1. near-interface V_Si at SiO2/relaxed Si0.25Ge0.75(001), 0.2 Å into the amorphous SiO2 from interface 1, at a site bonded to 2 O + 2 Si: DFT-HSE06 (remark: one site in one model; shallow levels aren't counted; the defect moves or rebonds away from this site; includes a wider rearrangement of the stack) preferred charge state in the p-type limit (Fermi level at the Si0.25Ge0.75 VBM) 0.00 e, charge state with the lowest formation energy for EF at the CBM of Si0.25Ge0.75 -2 e